DFT results

Task: estimate the r2SCAN molecular dynamics result for the recoil ejection of H from the surface of rearranged form of α-cristobalite SiO2(101) with NH2 (PKA: outermost H with 1 H–N bond to the surface, direction: outward normal, cell: 1.63 nm², temperature: 0 K) (remark: not checked against measurements).
Answer: outward E_kin of H after escape (estimate for 5.469 eV recoil) 0.14 eV and outward E_kin of H after escape (estimate for 7.439 eV recoil) 2.21 eV